Simulation summary

* monoclinic HfO2 in P21/c, Tc on Hf's site, charge -2, spin 1/2, about C1 symmetry, nucleus: Tc with 6 O at 2.07 to 2.33 Å, part of the defect and with the most spin: HSE06 (remark: transition-metal guests' couplings missed their lab check; the orbital term is left out, and may be large) isotropic ⁹⁹Tc hyperfine coupling a -367 MHz, axial ⁹⁹Tc hyperfine coupling b (A∥ = a + 2b) 97.7 MHz